Simulation summary

When the reaction OH* + HexSH → C6H13S* + H2O (HexSH = hexanethiol) on amorphous HfO2 surface with an OH density of 6.7 nm⁻² (10 Pa gas pressure, 1.19 nm² cell) is calculated with transition-state theory on optB88-vdW//r2SCAN+rVV10 (remark: r2SCAN+rVV10 missed its lab check on sticking probabilities; a higher saddle may lie on the way; an approximate top, which may be no true saddle; one patch of a glass that a learned potential made), the Arrhenius parameter Ea for the rate constant from the adsorbed state at 250 °C is 0.39 eV, the log10 of the forward rate constant from the adsorbed state (s⁻¹) at 250 °C is 8.7, the log10 of the rate constant of the reverse reaction in s⁻¹ at 250 °C is 11.1 and the log10 of the probability of reaction per gas-surface collision at 250 °C is 0.0.
We ran transition-state theory on r2SCAN+rVV10 on the reaction Hf(NMe2)4 → C8H23HfN4* + H* (by C-H scission; Hf(NMe2)4 = tetrakis(dimethylamido)hafnium) at a full inhibitor layer of aniline (bound by aniline → C6H6N* + H*; 4.5 per nm²) on bare C54-TiSi2(001) (1.57 nm² cell, gas at 10 Pa) (remark: not checked against measurements; a higher saddle may lie on the way; the inhibitors move aside, over an unknown barrier; the slab has a lower form; with estimated vibrations) and found that its Arrhenius parameter Ea for the rate constant from the adsorbed state at 250 °C is 2.71 eV, its log10 of the first-order pre-exponential factor for reaction of the adsorbed species in s⁻¹ at 250 °C is 8.1, its log10 of the forward rate constant from the adsorbed state (s⁻¹) at 250 °C is -18.0, its log10 of the rate constant of the reverse reaction in s⁻¹ at 250 °C is 1.6 and its log10 of the probability of reaction per gas-surface collision at 250 °C is -32.0.
We ran transition-state theory on HSE06-D3(BJ)//r2SCAN+rVV10 on the reaction [C2H3O2]* + Hf(NMe2)4 → NMe2* + [C2H3O2]Hf(NMe2)3 (Hf(NMe2)4 = tetrakis(dimethylamido)hafnium) at a full inhibitor layer of acetic acid (bound by AcOH + OH* → C2H3O2* + H2O; 3.4 per nm²) on amorphous SiO2 surface with an OH density of 4.1 nm⁻² (10 Pa gas pressure, 1.45 nm² cell) (remark: not checked against measurements; from a constrained structure, not a true saddle; one patch of a glass that a learned potential made; the slab has a lower form; with estimated vibrations) and found that its Arrhenius parameter Ea for the rate constant from the adsorbed state at 250 °C is 0.23 eV, its log10 of the forward rate constant from the adsorbed state (s⁻¹) at 250 °C is 10.8, its log10 of the rate constant of the reverse reaction in s⁻¹ at 250 °C is 3.3 and its log10 of the probability of reaction per gas-surface collision at 250 °C is -3.2.
When the reaction TaCl5 → TaCl4* + Cl* at a full inhibitor layer of aniline (bound by aniline → C6H6N* + ½ H2; 1.9 per nm²), less one molecule per cell, on clean Ru(0001) surface (10 Pa gas pressure, 1.57 nm² cell) is calculated with transition-state theory on r2SCAN+rVV10 (remark: not checked against measurements; with estimated vibrations), the Arrhenius parameter Ea for the rate constant from the adsorbed state at 400 °C is 0.42 eV, the log10 of the first-order pre-exponential factor for reaction of the adsorbed species in s⁻¹ at 400 °C is 13.2, the log10 of the forward rate constant from the adsorbed state (s⁻¹) at 400 °C is 10.1, the log10 of the rate constant of the reverse reaction in s⁻¹ at 400 °C is 5.9 and the log10 of the forward turnover frequency in s⁻¹ at 400 °C, neglecting the reverse reaction is 4.0.
When the reaction TaCl5 → TaCl4* + Cl* at a full inhibitor layer of butanethiol (bound by BuSH → C4H9* + S* + ½ H2; 2.7 per nm²), less one molecule per cell, on bare W(110) (1.48 nm² cell, gas at 10 Pa) is calculated with transition-state theory on r2SCAN+rVV10 (remark: not checked against measurements; an unconfirmed saddle; the inhibitors move aside, over an unknown barrier; with estimated vibrations), the Arrhenius parameter Ea for the rate constant from the adsorbed state at 400 °C is 0.38 eV, the log10 of the first-order pre-exponential factor for reaction of the adsorbed species in s⁻¹ at 400 °C is 13.2, the log10 of the forward rate constant from the adsorbed state (s⁻¹) at 400 °C is 10.4, the log10 of the rate constant of the reverse reaction in s⁻¹ at 400 °C is 12.2 and the log10 of the forward turnover frequency in s⁻¹ at 400 °C, neglecting the reverse reaction is 4.0.
When the reaction AlMe3 → AlMe2* + Me* (AlMe3 = trimethylaluminium) at a full inhibitor layer of acetic acid (bound by AcOH → C2H3O2* + ½ H2; 6.7 per nm²) on bare Cu(111) (1.48 nm² cell, gas at 10 Pa) is calculated with transition-state theory on rev-vdW-DF2//r2SCAN+rVV10 (remark: not checked against measurements; from a constrained structure, not a true saddle; the inhibitors move aside, over an unknown barrier; with estimated vibrations), the Arrhenius parameter Ea for the rate constant from the adsorbed state at 250 °C is 0.54 eV, the log10 of the forward rate constant from the adsorbed state (s⁻¹) at 250 °C is 6.4, the log10 of the rate constant of the reverse reaction in s⁻¹ at 250 °C is -3.0 and the log10 of the probability of reaction per gas-surface collision at 250 °C is -7.4.
When the reaction C6H5S* + H2O → PhSH + OH* at a full inhibitor layer of benzenethiol (bound by PhSH + NH2* → C6H5S* + NH3; 3.4 per nm²) on amorphous Si3N4 surface with 4.3 NH2 nm⁻² and 4.3 NH nm⁻² (10 Pa gas pressure, 1.16 nm² cell) is calculated with transition-state theory on rev-vdW-DF2//r2SCAN+rVV10 (remark: r2SCAN+rVV10 missed its lab check on layers' densities and losses; its edge-sharing tetrahedra may be unusually reactive; one patch of a glass that a learned potential made; the slab has a lower form), the Arrhenius parameter Ea for the rate constant from the adsorbed state at 250 °C is 1.03 eV, the log10 of the forward rate constant from the adsorbed state (s⁻¹) at 250 °C is 2.4, the log10 of the rate constant of the reverse reaction in s⁻¹ at 250 °C is -2.8, the activation energy from the local Arrhenius slope for gaseous product desorption at 250 °C is 0.48 eV, the lg(k_des/s⁻¹) for gaseous product desorption, T = 250 °C is 12.4 and the log10 of the probability of reaction per gas-surface collision at 250 °C is -11.9.
When the reaction AlEt3 → C6H14Al* + H* (by C-H scission; AlEt3 = triethylaluminium) at a full inhibitor layer of butanethiol (bound by BuSH → C4H9S* + ½ H2; 5.9 per nm²), less one molecule per cell, on clean Mo(110) surface (10 Pa gas pressure, 1.54 nm² cell) is calculated with transition-state theory on rev-vdW-DF2//r2SCAN+rVV10 (remark: not checked against measurements; an unconfirmed saddle; the inhibitors move aside, over an unknown barrier; the top may be a constrained point on the way into the layer; with estimated vibrations), the Arrhenius parameter Ea for the rate constant from the adsorbed state at 250 °C is 1.67 eV, the log10 of the forward rate constant from the adsorbed state (s⁻¹) at 250 °C is -5.5, the log10 of the rate constant of the reverse reaction in s⁻¹ at 250 °C is 8.0 and the log10 of the probability of reaction per gas-surface collision at 250 °C is -19.0.
We ran transition-state theory on optB88-vdW//r2SCAN+rVV10 on the reaction Ru(tmm)(CO)3 → Ru(tmm)(CO)2* + CO (Ru(tmm)(CO)3 = tricarbonyl(trimethylenemethane)ruthenium) at a full inhibitor layer of butanethiol (bound by BuSH + OH* → C4H9S* + H2O; 5.6 per nm²), less one molecule per cell, on Cu2O(100) with 5.6 bridging OH per nm² (a model of copper's native oxide) (1.43 nm² cell, gas at 10 Pa) (remark: not checked against measurements; from a constrained structure, not a true saddle; with estimated vibrations) and found that its Arrhenius parameter Ea for the rate constant from the adsorbed state at 250 °C is 4.03 eV, its log10 of the forward rate constant from the adsorbed state (s⁻¹) at 250 °C is -26.5 and its log10 of the probability of reaction per gas-surface collision at 250 °C is -38.0.
When the reaction O-H* + HfCl4 → O-HfCl3* + HCl at a full inhibitor layer of butanethiol (bound by BuSH + OH* → C4H9S* + H2O; 2.7 per nm²) on amorphous TiO2 surface with an OH density of 4.1 nm⁻² (10 Pa gas pressure, 1.46 nm² cell) is calculated with transition-state theory on optB88-vdW//r2SCAN+rVV10 (remark: not checked against measurements; an unconfirmed saddle; one patch of a glass that a learned potential made; with estimated vibrations), the Arrhenius parameter Ea for the rate constant from the adsorbed state at 250 °C is 0.89 eV, the log10 of the forward rate constant from the adsorbed state (s⁻¹) at 250 °C is 4.5, the log10 of the rate constant of the reverse reaction in s⁻¹ at 250 °C is 11.9 and the log10 of the probability of reaction per gas-surface collision at 250 °C is 0.0.
We ran transition-state theory on optB88-vdW//r2SCAN+rVV10 on the reaction O-H* + MoO2Cl2 → O-MoO2Cl* + HCl at a full inhibitor layer of trimethoxy(propyl)silane (bound by Si(nPr)(OMe)3 + H* → SiC5H13O2* + CH4O; 1.6 per nm²), less one molecule per cell, on amorphous Ta2O5 surface with an OH density of 4.7 nm⁻² (10 Pa gas pressure, 1.27 nm² cell) (remark: not checked against measurements; an unconfirmed saddle; one patch of a glass that a learned potential made; the slab has a lower form; with estimated vibrations) and found that its Arrhenius parameter Ea for the rate constant from the adsorbed state at 400 °C is 0.63 eV, its log10 of the forward rate constant from the adsorbed state (s⁻¹) at 400 °C is 8.5 and its log10 of the probability of reaction per gas-surface collision at 400 °C is -1.0.
We ran transition-state theory on rev-vdW-DF2//r2SCAN+rVV10 on the reaction SiMe3(NMe2) → SiC4H12N* + CH3* (SiMe3(NMe2) = (dimethylamino)trimethylsilane) on bare amorphous Al2O3 (1.11 nm² cell, gas at 10 Pa) (remark: this method missed its lab check on sticking probabilities; one patch of a glass that a learned potential made; with estimated vibrations) and found that its Arrhenius parameter Ea for the rate constant from the adsorbed state at 250 °C is 0.98 eV, its log10 of the forward rate constant from the adsorbed state (s⁻¹) at 250 °C is 2.6, its log10 of the rate constant of the reverse reaction in s⁻¹ at 250 °C is -3.9 and its log10 of the probability of reaction per gas-surface collision at 250 °C is -0.9.
When the reaction Ru(tmm)(CO)3 → Ru(tmm)(CO)2* + CO* (Ru(tmm)(CO)3 = tricarbonyl(trimethylenemethane)ruthenium) at a full inhibitor layer of acetylacetone (enol) (bound by Hacac → C5H7O2* + ½ H2; 2.7 per nm²) on bare Co(0001) (1.47 nm² cell, gas at 10 Pa) is calculated with transition-state theory on rev-vdW-DF2//r2SCAN+rVV10 (remark: not checked against measurements; from a constrained structure, not a true saddle; the inhibitors move aside, over an unknown barrier; with estimated vibrations), the Arrhenius parameter Ea for the rate constant from the adsorbed state at 250 °C is 1.73 eV, the log10 of the forward rate constant from the adsorbed state (s⁻¹) at 250 °C is -4.2, the log10 of the rate constant of the reverse reaction in s⁻¹ at 250 °C is -0.8 and the log10 of the forward turnover frequency in s⁻¹ at 250 °C, neglecting the reverse reaction is -14.5.
We ran transition-state theory on rev-vdW-DF2//r2SCAN+rVV10 on the reaction [C2H3O2]* + Mo(C6H6)2 → [C2H3O2]Mo(C6H6)* + C6H6 at a full inhibitor layer of acetic acid (bound by AcOH → C2H3O2* + ½ H2; 5.6 per nm²) on clean TiN(100) surface (10 Pa gas pressure, 1.78 nm² cell) (remark: not checked against measurements; from a constrained structure, not a true saddle; with estimated vibrations) and found that its Arrhenius parameter Ea for the rate constant from the adsorbed state at 250 °C is 3.76 eV, its log10 of the forward rate constant from the adsorbed state (s⁻¹) at 250 °C is -23.5 and its log10 of the rate constant of the reverse reaction in s⁻¹ at 250 °C is -3.8.
We ran transition-state theory on optB88-vdW//r2SCAN+rVV10 on the reaction Si-H* + Hf(NMe2)4 → Si-Hf(NMe2)3* + HNMe2 (Hf(NMe2)4 = tetrakis(dimethylamido)hafnium) on 4H-SiC(0001) surface with each outermost Si atom capped by a single H (10 Pa gas pressure, 0.98 nm² cell) (remark: r2SCAN+rVV10 missed its lab check on sticking probabilities; from a constrained structure, not a true saddle; on the hexagonally stacked one of this polytype's two terraces; with estimated vibrations) and found that its Arrhenius parameter Ea for the rate constant from the adsorbed state at 250 °C is 1.00 eV, its log10 of the forward rate constant from the adsorbed state (s⁻¹) at 250 °C is 0.3 and its log10 of the probability of reaction per gas-surface collision at 250 °C is -11.8.
We ran transition-state theory on optB88-vdW//r2SCAN+rVV10 on the reaction N-H* + SiMe3(NMe2) → N-SiMe3* + HNMe2 (SiMe3(NMe2) = (dimethylamino)trimethylsilane) on AlN(0001), with NH2 on three in four of the top Al atoms and NH3 on the rest (1.00 nm² cell, gas at 10 Pa) (remark: r2SCAN+rVV10 missed its lab check on sticking probabilities; a lower path may exist; the polar slab has an unscreened field) and found that its Arrhenius parameter Ea for the rate constant from the adsorbed state at 250 °C is 2.69 eV, its log10 of the forward rate constant from the adsorbed state (s⁻¹) at 250 °C is -15.9, its log10 of the rate constant of the reverse reaction in s⁻¹ at 250 °C is -8.1 and its log10 of the probability of reaction per gas-surface collision at 250 °C is -27.0.
When the reaction [C5H6O2]H* + HfCl4 → [C5H6O2]HfCl3* + HCl at a full inhibitor layer of acetylacetone (enol) (bound by Hacac → C5H7O2* + ½ H2; 2.4 per nm²) on clean Pt(111) surface (10 Pa gas pressure, 1.67 nm² cell) is calculated with transition-state theory on optB88-vdW//r2SCAN+rVV10 (remark: not checked against measurements; with estimated vibrations), the Arrhenius parameter Ea for the rate constant from the adsorbed state at 250 °C is 0.63 eV, the log10 of the forward rate constant from the adsorbed state (s⁻¹) at 250 °C is 7.0 and the log10 of the probability of reaction per gas-surface collision at 250 °C is -1.2.